Calculated properties

## PbCa3Se4 (Cmmm)
r²SCAN+rVV10 results
average volume per atom: 26.8 Å³/atom